r²SCAN+rVV10 gives orthorhombic Sn$_3$TeSe$_2$ (space group Immm) an absorption cross section per unit volume of a small sphere in water from 400 to 700 nm of 8.7 μm²/μm³ and an absorption cross section per unit volume of a small sphere in water from 700 to 1350 nm of 2.0 μm²/μm³.

r²SCAN+rVV10 predicts that trigonal PbSn$_2$Se$_3$ (space group P-3m1) has a real permittivity ε′ at 633 nm of 21 and a dielectric loss factor ε″ at 633 nm wavelength of 36.

r²SCAN gives tetragonal YRh$_4$In$_3$ (space group P4/mmm) an EFG V$_{zz}$ (Y) of 0.90 ×10²¹ V/m², an asymmetry parameter of the electric field gradient at Y of 0.00, an EFG V$_{zz}$ (Rh) of -2.95 ×10²¹ V/m² and an asymmetry parameter of the electric field gradient at Rh of 0.47.

r²SCAN predicts that tetragonal Hf$_5$Mn$_4$Ag (space group P4/mmm) has a minimum hafnium–manganese bond distance d$_{min}$ of 2.68 angstrom and a minimum hafnium–silver bond distance d$_{min}$ of 3.01 angstrom.

r²SCAN predicts that trigonal RbGaPH (space group P3m1) has a formation energy of -0.5 eV per atom.

r²SCAN+U+rVV10 predicts that MnAl2Cl8 (space group C2/c) has a hole effective mass m$_h$* at 8° from the (001) normal of 8.7 m_e, a hole effective mass along b of 20 m_e and a hole effective mass at 8 degrees from the crystallographic a direction of 36 m_e.

HSE gives monoclinic Na$_2$NdSmS$_4$ (space group P2/m) (remark: 4f levels left out) a calculated smallest direct band-gap energy E$_g$,dir of 3.09 eV.

r²SCAN+rVV10 predicts that trigonal CsSrSbCl$_6$ (space group P312) has a number of electrons in occupied 5p states per Cs atom of 6.0, a band center ε_5p − E$_{VBM}$ of occupied Cs states of -6.68 eV, a number of electrons in occupied 5s states per Sb atom of 2.0, a band center ε_5s − E$_{VBM}$ of occupied Sb states of -6.82 eV, a number of electrons in occupied 5p states per Sb atom of 1.9 and a number of electrons in occupied 3p states per Cl atom of 5.6.

r²SCAN + spin-orbit coupling predicts that tetragonal TiNi$_9$In$_2$ (space group P4/mmm) has a Ti orbital magnetic moment (spin quantization axis along c) of -0.002 μ_B and a Ti orbital moment for magnetization along the a axis of -0.002 μ_B.

r²SCAN+rVV10 predicts that Ba4Sb4Se11 (space group Pnnm) has an average net Bader charge per Ba atom of 1.48 e, an average net Bader charge per Sb atom of 0.93 e and an average net Bader charge per Se atom of -0.88 e.

r²SCAN gives triclinic Ag$_3$Pd$_3$RhO$_8$ (space group P-1) a formation energy of -0.5 eV per atom.

r²SCAN + spin-orbit coupling predicts that C8H8N6O3 (space group P-1) has an E$_g$ (r2SCAN+SOC) of 2.76 eV.

r²SCAN shifted to the HSE06 gap predicts that triclinic NaPuF$_5$ (space group P-1) has a long-wavelength limit of the optical refractive index n$_∞$ of 1.56, an ion-clamped dielectric constant of 2.44, a refractive index n (λ = 589 nm) of 1.58, a Δn (long-wavelength limit) of 0.043, an optical birefringence at 589 nm of 0.043 and a V$_d$ of 46.

r²SCAN gives orthorhombic AgAl$_{11}$O$_{17}$ (space group Ama2) a shear modulus G of 66.4 GPa, a Young's modulus of 175 GPa, a Poisson's ratio σ of 0.32, a density ρ of 3.67 g/cm^3, a K of 161 GPa and a Ranganathan–Ostoja-Starzewski anisotropy index of 2.4.

r²SCAN+rVV10 gives monoclinic CsAgYCl$_5$ (space group C2/c) a band center ε_3p − E$_{VBM}$ of occupied Cl states of -2.26 eV.

r²SCAN gives LaRh2Ge (space group Cmcm) an orbital-resolved DOS at E$_F$ for La 5d (eV⁻¹ per La atom) of 0.37, an orbital-resolved DOS at E$_F$ for La 4f (eV⁻¹ per La atom) of 0.052, an orbital-resolved DOS at E$_F$ for Rh 4d (eV⁻¹ per Rh atom) of 0.39, an orbital-resolved DOS at E$_F$ for Ge 4s (eV⁻¹ per Ge atom) of 0.062 and an orbital-resolved DOS at E$_F$ for Ge 4p (eV⁻¹ per Ge atom) of 0.23.

r²SCAN gives Y4ScRh5 (space group P4/mmm) a mean ε2 over 800–2500 nm (interband only, no Drude term) of 33.

r²SCAN gives Rh6Sn3B2Bi2 (space group P-62m) an EFG V$_{zz}$ (Rh) of -2.63 ×10²¹ V/m², an asymmetry parameter of the electric field gradient at Rh of 0.70, an EFG V$_{zz}$ (Sn) of -16.6 ×10²¹ V/m², an asymmetry parameter of the electric field gradient at Sn of 0.93, an EFG V$_{zz}$ (Bi) of 37.7 ×10²¹ V/m² and an asymmetry parameter of the electric field gradient at Bi of 0.00.

r²SCAN predicts that tetragonal V$_5$Cr$_4$Ir (space group P4/mmm) has an absorptive part of the interband relative permittivity at 3 eV of 31 and an absorptive part of the interband relative permittivity at 5 eV of 9.7.

r²SCAN gives orthorhombic MgPtZn (space group Imma) a real permittivity ε′ at 633 nm of -8.7 and a dielectric loss factor ε″ at 633 nm wavelength of 11.

r²SCAN+rVV10 gives FrGaSeS (space group P-1) an electron effective mass at 10° from the a axis of 0.37 m_e, an electron effective mass at 16° from [011] of 0.61 m_e and an electron effective mass at 7° from [01−1] of 2.6 m_e.

r²SCAN+rVV10 predicts that rhombohedral NaSmTe$_2$ (space group R-3m) (remark: 4f levels left out) has a pressure coefficient of the band gap dE_g/dP of -80.3 meV/GPa, a calculated dE_g/d ln V of 2.62 eV, a calculated direct band gap deformation potential ∂E$_g$,dir/∂ln V of 1.15 eV and a K of 32.7 GPa.

HSE gives monoclinic CsPdP$_2$O$_7$ (space group C2) a calculated band-gap energy of 2.4 eV.

r²SCAN predicts that rhombohedral Zr$_4$InC$_2$ (space group R-3m) (remark: metallic, and in good metals electrons carry most of the heat) has a Pugh's ratio B/G of 1.72, a longitudinal elastic wave velocity (v$_l$) of 5.81 km/s, a shear wave velocity of 3.33 km/s, an average sound velocity of 3.70 km/s, a Debye temperature of 420 K and a theoretical minimum κ$_L$ of 1.0 W/m·K.

r²SCAN+rVV10 gives monoclinic PbZnInCl$_5$ (space group C2/c) an EFG V$_{zz}$ (In) of 6.33 ×10²¹ V/m², an asymmetry parameter of the electric field gradient at In of 0.64, a modulus of the indium nuclear quadrupole coupling e²Qq/h of 118 MHz and a highest pure quadrupole resonance frequency of indium of 19.0 MHz.

r²SCAN gives tetragonal IrPdSn$_4$ (space group P4/mmm) an unscreened plasma frequency of 5.13 eV, a √⟨v_F²⟩ of 8.47 ×10⁵ m/s, a λ × ρ$_0$ of 17.1 ×10⁻¹⁶ Ω m², a minimum plasma frequency of 4.71 eV, a plasma frequency along the direction where it is highest of 5.32 eV and a resistivity scaling figure of merit ρλ for the best axis of 16.1 ×10⁻¹⁶ Ω m².

r²SCAN predicts that tetragonal Rh$_4$Zn$_2$InGa (space group P4/mmm) has an EFG V$_{zz}$ (Ga) of 0.03 ×10²¹ V/m².

r²SCAN predicts that monoclinic Ca$_8$Zn$_2$Ga (space group C2/m) has a volume magnetization μ$_{0M}$ of 0.033 T and a Fermi-level spin polarization of -73 %.

r²SCAN gives Pd4Pt2Au (space group C2/m) a volume magnetization μ$_{0M}$ of 0.14 T and a Fermi-level spin polarization of -25 %.

r²SCAN predicts that La6In5Ge (space group Cmmm) has an absorption cross section per unit volume of a small sphere in water from 400 to 700 nm of 18 μm²/μm³ and an absorption cross section per unit volume of a small sphere in water from 700 to 1350 nm of 5.4 μm²/μm³.

r²SCAN gives rhombohedral Cr$_2$GaC (space group R3m) an average volume of chromium atoms by Bader partitioning of 9.9 Å³, an average volume of gallium atoms by Bader partitioning of 16.1 Å³ and an average volume of carbon atoms by Bader partitioning of 9.7 Å³.

r²SCAN gives monoclinic MgH$_2$F$_6$ (space group C2/c) an EFG V$_{zz}$ (Mg) of -0.51 ×10²¹ V/m², an asymmetry parameter of the electric field gradient at Mg of 0.07, a modulus of the magnesium nuclear quadrupole coupling e²Qq/h of 2.48 MHz, a highest pure quadrupole resonance frequency of magnesium of 0.743 MHz, an EFG V$_{zz}$ (H) of 1.70 ×10²¹ V/m² and an asymmetry parameter of the electric field gradient at H of 0.04.